Computed values

bare InP(110), Xe atom (no bond to the surface) of reacted XeF2 (split into Xe (with no bond to the surface), F (on P) and F (on In)), coverage 0.68 per nm² by HSE06 ΔSCF on r2SCAN+rVV10 geometries (remark: not checked against measurements; other products may be lower) -> core-level Xe 3d5/2 binding-energy shift (relative to Xe bonded to 2 F in gaseous XeF2) -4.54 eV
Ir(111) with one fcc-bound O atom per four top-layer Ir atoms (2×2 periodicity), O atom (in O2; bonded to O, and to 2 Ir of the surface) of reacted O3 (split into O2 (on Ir) and O (on Ir)), surface concentration Γ = 0.98 nm⁻² by r2SCAN ΔSCF on r2SCAN+rVV10 geometries (remark: other products may be lower) -> core-level O 1s binding energy (from the Fermi level, calibrated to one measured line) 531.22 eV
bare TiN(100) versus amorphous Al2O3 with 7.2 OH per nm², initial uptake of bis(cyclopentadienyl)dihydridomolybdenum with no inhibitor, precursor at 10 Pa by transition-state theory on r2SCAN+rVV10 (no better than guessing on published processes) (remark: this method missed its lab check on sticking probabilities; first steps on ideal surfaces, not a film's selectivity; one patch of a glass that a learned potential made; the slab has a lower form; this approach missed its lab check on selectivity; uptake on TiN(100) may be too high) -> log10 of the uptake rate on TiN(100) over that on Al2O3 (150 °C) 11.8, log10 of the uptake rate on TiN(100) over that on Al2O3 (250 °C) 10.5, log10 of the uptake rate on TiN(100) over that on Al2O3 (350 °C) 9.5
the gas-phase reaction SiCl3(NSi2H6) → SiCl3 + NSi2H6, NSi2H6: disilylamido by ωB97M-V//PBE0-D3(BJ) (remark: not checked against measurements) -> bond dissociation enthalpy at 298 K 488.7 kJ/mol, Gibbs energy of reaction at 298 K and 1 bar 428 kJ/mol, Gibbs energy of reaction at 500 K and 1 bar 387 kJ/mol, Gibbs energy of reaction at 700 K and 1 bar 347 kJ/mol
amorphous multicomponent oxide with In, Ga and Zn cations in a mole ratio of 1:1:2, O atom (bonded to 2 In and 3 Zn; to 2 In and 2 Zn without the defect; 3.19 Å from the defect) at an O vacancy (charge 0; the missing O was bonded to 2 In and 2 Zn; nearest metals Zn at 1.7 Å, In at 2.2 Å, In at 2.6 Å, Zn at 3.0 Å and Ga at 3.1 Å) by LAK on r2SCAN geometries (remark: such values missed their lab check; a learned potential made the glass) -> quadrupole coupling C_Q of ¹⁷O 1.86 MHz
gas-phase dissociative electron attachment e⁻ + AlMe(OMe) → Al(OMe) + CH3⁻ by PBE0-D3(BJ)//ωB97X-D3(BJ) (remark: not checked against measurements) -> thermochemical threshold energy at 0 K 1.54 eV
NH₂/NH-terminated β-Si₃N₄(0001) with 6.0 NH₂ nm⁻² and 6.0 NH nm⁻², Si atom (bonded to 2 Cl, and to N of the surface) of intact adsorbed SiCl2, surface concentration Γ = 0.67 nm⁻² by r2SCAN ΔSCF on r2SCAN+rVV10 geometries (remark: not checked against measurements; at best metastable, as a reacted form is lower) -> core-level Si 2p3/2 binding-energy shift (relative to Si bonded to 2 Cl in gaseous SiCl2) -3.99 eV, initial-state part of the Si 2p3/2 shift (relative to Si bonded to 2 Cl in gaseous SiCl2) -2.51 eV, final-state (screening) part of the Si 2p3/2 shift (relative to Si bonded to 2 Cl in gaseous SiCl2) -1.48 eV
amorphous ternary oxide containing indium and zinc in a mole ratio of 1 to 2, O atom (bonded to 2 In and 1 Zn; 3.66 Å from the defect) at an O vacancy holding two H (charge 0; as two H on metals; the missing O was bonded to 4 In; nearest metals In at 2.3 Å, In at 2.6 Å, In at 2.6 Å, In at 2.8 Å and Zn at 3.0 Å) by HSE06 on r2SCAN geometries (remark: such values missed their lab check; a learned potential made the glass) -> quadrupole coupling C_Q of ¹⁷O 3.82 MHz
gas-phase dissociative electron attachment e⁻ + AlMe2(SiMe3) → AlMe2⁻ + SiMe3 by ωB97M-V//ωB97X-D3(BJ) (remark: not checked against measurements) -> thermochemical threshold energy at 0 K 2.10 eV
wurtzite BeO (space group P6₃mc, No. 186), hydrogen at an interstitial site, charge state +1, free-carrier scattering neglected, directionally averaged by PBEsol (partly with r2SCAN force constants) + T-matrix and Boltzmann transport (remark: the same calculation in r2SCAN missed its lab check on dopants that give free carriers; the defect's scattering is probably a little low; rough, as an atom is too loosely held to be harmonic) -> lattice thermal conductivity at 300 K (1e17 defects/cm³) 370 W/(m K), lattice thermal conductivity at 300 K (1e18 defects/cm³) 361 W/(m K), lattice thermal conductivity at 300 K (1e19 defects/cm³) 315 W/(m K), lattice thermal conductivity at 300 K (1e20 defects/cm³) 174 W/(m K), lattice thermal conductivity at 300 K (1e21 defects/cm³) 55.3 W/(m K)
the reaction Mo((CH3)3CN)2(N(CH3)2)2(g) + 4 O3(g) → Mo(s) + 12 CO(g) + 15 H2(g) + 2 N2(g) by ωB97M-V with measured sublimation enthalpies (remark: this method missed its lab check) -> reaction enthalpy at 298 K -19.79 eV
amorphous Al₂O₃ with 7.2 OH/nm², reaction Mo(CO)6 → Mo(CO)5* + CO at a full inhibitor layer of butanoic acid (bound by nPrCOOH + OH* → C4H7O2* + H2O; 4.5 per nm²), less one molecule per cell,, at a gas pressure of 10 Pa, in a 1.11 nm² simulation cell by transition-state theory on optB88-vdW//r2SCAN+rVV10 (remark: not checked against measurements; an unconfirmed saddle; one patch of a glass that a learned potential made; the reference layer relaxed to a lower form; the slab has a lower form; with estimated vibrations) -> log10 of the rate constant of the reaction from the adsorbed state in s⁻¹ (250 °C) -8.6
As in place of one N atom 4.8 Å below the N-terminated ε-TaN(10-11) surface by RPBE on rescaled rev-vdW-DF2 geometries (remark: the same calculation in rev-vdW-DF2 missed its lab check on pure metals) -> substitution energy (As taken from gaseous AsH3 minus 3/2 H2, N returned to gaseous NH3 minus 3/2 H2) 4.38 eV
Al monovacancy on C2/m CuAl(111̄) with Al termination, most favorable surface distortion found within the unreconstructed surface's cell, bulk β = 125° by r2SCAN (remark: not checked against measurements; this form of the face wouldn't be stable in equilibrium; the path runs obliquely to this direction) -> Vineyard attempt frequency (across [1-10]) 27 THz, magnitude of the saddle's imaginary frequency (across [1-10]) 2.5 THz
gas-phase dissociation IrCp(CO)(NCMe) → Ir(CO)(NCMe) + Cp, NCMe: acetonitrile by B2GP-PLYP-D3(BJ)//ωB97X-D3(BJ) (remark: not checked against measurements) -> bond dissociation energy at 0 K 3.33 eV
Cu substituting for Ti in amorphous TiB₂, site-averaged by RPBE on r2SCAN geometries (remark: not checked against measurements; a learned potential made the glass) -> substitution energy (against bulk Cu and bulk Ti) 2.35 eV
ZnO, vacancy–nitrogen defect pair (v(O)–N(O)), charge 0, spin 1/2, about Cs symmetry, nucleus: Zn with 1 N at 1.87 Å and 2 O at 1.96 Å, 3.39 Å from the atom with the most spin by r2SCAN on HSE06 geometries (remark: this charge is never the stable one; the isotropic part lacks core polarization) -> isotropic ⁶⁷Zn hyperfine coupling a -23.0 MHz, axial ⁶⁷Zn hyperfine coupling b (A∥ = a + 2b) 3.47 MHz
single gas-phase pair of neutral Ar and Sr atoms, lowest-energy state found, zero impact parameter, as a function of c.m. collision energy by scalar-relativistic LDA (remark: not checked against measurements) -> distance of closest approach (at 1000 eV) 0.542 Å, distance of closest approach (at 3000 eV) 0.3694 Å
short-circuited Pt(001)/PbTiO₃(001)/Pt(001) capacitor with a tetragonal P4mm film, 17 cation planes thick, ending in TiO2, fcc Pt strained to fit the film, abrupt single-domain model, with Sn in place of all the outermost cations at its top interface, at the top electrode by PBEsol on r2SCAN+rVV10 geometries (remark: the same calculation in r2SCAN+rVV10 missed its lab check; carriers spilled into the film in r2SCAN+rVV10, so barriers and fields reflect a pinned band edge, not the interface; includes any change in the interface's bonding) -> change in the electron barrier on polarization switching (pointing away from the electrode minus toward it) -1.48 eV
gas-phase reaction WCl(NH2)5 → WCl(NH2)4 + NH2 by CCSD(T)//PBE0-D3(BJ) (remark: not checked against measurements) -> bond dissociation enthalpy at 298 K 202.3 kJ/mol
amorphous In-Ga-Zn oxide (In:Ga:Zn = 2:2:1), O atom (bonded to 1 In and 2 Ga; 2.03 Å from the defect) at interstitial H (charge +1; as a hydroxyl; nearest metals Ga at 2.4 Å, Zn at 2.6 Å, In at 2.7 Å, Ga at 2.8 Å and In at 2.9 Å) by LAK on r2SCAN geometries (remark: such values missed their lab check; a learned potential made the glass) -> quadrupole coupling C_Q of ¹⁷O -4.65 MHz
amorphous SiBCN containing 8 atomic percent hydrogen (modeled as Si₂₈B₂₄N₅₄C₈H₁₀), reaction B-N + HF → B-F + H-N of one molecule with one B-N bond, at one 1.45 Å bond picked for a low transition state and for a low product, with the attacked B bonded to 3 N, and the leaving N to 1 H and 2 B at angles of 104° and 118° to the bond by PBE0-D3(BJ) on r2SCAN+rVV10 geometries (remark: barely checked against measurements; the glass is a bond-switching model; this glass's gap and easiest reactions may be those of defects; probably about 0.2 eV too low, to judge by coupled cluster on molecules; the highest of 2 saddles; the attacked bond doesn't fully break) -> transition-state energy (relative to the free gas and the empty glass) -0.48 eV, activation barrier (from the molecule's lowest state beside the bond) 0.14 eV
isolated Mo atom adsorbed on Cu(100) covered by two pseudomorphic Co overlayers by PBEsol (remark: functionals disagree on its spin; the added element's arrangement is assumed) -> distance to the nearest Co atom (at its lowest site) 2.28 Å, height above the clean surface's outermost atom (at its lowest site) 1.49 Å, Bader charge (at its lowest site) 0.36 e, magnitude of its Hirshfeld spin moment (at its lowest site) 0.86 μB
In-substituted wurtzite AlN (33.3% cation-site substitution), (0001) film, +1% epitaxial strain, one Al₃₂In₁₆N₄₈ SQS supercell by r2SCAN (remark: the same calculation in r2SCAN+rVV10 missed its lab check) -> optical permittivity perpendicular to c 5.04, optical permittivity along c 5.23
an antiparallel bilayer of SnS2 sliding from AbC AcB to AbC BaC stacking, at +2% biaxial strain, sites lettered from the bottom, anions in capitals by rev-vdW-DF2 (remark: not checked against measurements; sensitive to the choice of valence shells) -> energy of a shear domain wall (Frenkel-Kontorova model) 0.760 eV/nm, energy of a tensile domain wall (Frenkel-Kontorova model) 1.215 eV/nm, width of a tensile domain wall (Frenkel-Kontorova model) 4.94 nm
[Ni(OH)(H₂O)₅]⁺(aq), octahedral coordination, spin triplet by B3LYP-D4/C-PCM with no outer waters -> bond length from Ni to hydroxide 1.971 Å, bond length from Ni to water 2.124 Å
orthorhombic HfO₂ (space group Pca2₁, No. 29), missing oxygen atom, charge +1, spin 1/2, on the O site with 3 Hf at a mean 2.10 Å, about C1 symmetry, nucleus: Hf with 6 O at 2.03 to 2.18 Å, 3.9 Å from the atom with the most spin by HSE06 (remark: hardly checked against measurements for such a metal; the electron may be partly the host's own; the orbital term is left out, and may be large; the isotropic part lacks core polarization) -> isotropic ¹⁷⁷Hf hyperfine coupling a 96.6 MHz, axial ¹⁷⁷Hf hyperfine coupling b (A∥ = a + 2b) 7.84 MHz
the gas-phase dissociation Ti(OiPr)3⁻ → Ti(OiPr)2⁻ + OiPr by ωB97M-V//ωB97X-D3(BJ) (remark: not checked against measurements) -> dissociation energy at 0 K 4.17 eV
2 H added to a Ga vacancy near the interface of a-Al₂O₃ deposited on a-InGa₃Zn₂O₈, at a depth of 2.2 Å in amorphous InGa₃Zn₂O₈ from interface 1 by HSE06 (remark: one site in one model; a metastable level; the glass itself may hold the carrier; this method missed its lab check) -> transition level above valence band of amorphous InGa3Zn2O8 (0/-1) 0.28 eV
adlayer of vtms on Al-terminated θ-CuAl2(001), 1.83 nm² cell, vtms: vinyltrimethylsilane, SiC5H12 by RPBE//rev-vdW-DF2 (remark: not checked against measurements) -> mean adsorption energy per adsorbate (negative if bound) (0.5 per nm²) -0.51 eV, mean adsorption energy per adsorbate (negative if bound) (1.1 per nm²) -0.45 eV, mean adsorption energy per adsorbate (negative if bound) (1.6 per nm²) -0.43 eV, mean adsorption energy per adsorbate (negative if bound) (2.2 per nm²) -0.40 eV, mean adsorption energy per adsorbate (negative if bound) (2.7 per nm²) -0.16 eV
Mo_2 on one layer of hexagonal BN (h-BN), lowest total energy among the structures sampled, no cluster-surface reaction by HSE06+D3(BJ)//r2SCAN+rVV10 (remark: the same calculation in r2SCAN+rVV10 missed its lab check; the flat form isn't level) -> binding energy per atom against isolated adatoms (positive if bound) 1.15 eV, energy to detach one atom as an isolated adatom 2.31 eV, binding energy per atom against free atoms (positive if bound) 1.53 eV
interstitial O in a stack of orthorhombic Hf0.5Zr0.5O2 between TiN(111) electrodes with 5.6 more O per nm², 7.5 Å from the electrode's outer plane at interface 1, in the orthorhombic Hf0.5Zr0.5O2, 6.3×10¹³ per cm² by r2SCAN (remark: one site in one model) -> number of Bader electrons that the electrode gains from the defect -0.76, Bader charge of the O atom -1.33 e, length of the O atom's shortest bond, to Hf 2.02 Å